Al2Ti3O5 (space group P-3, No. 147), spin-paired calculation / r²SCAN+U / energy of formation: -2.6 eV per atom
FeCo2Al3 (space group P4/mmm, No. 123) / r²SCAN / energy of formation: -0.4 eV per atom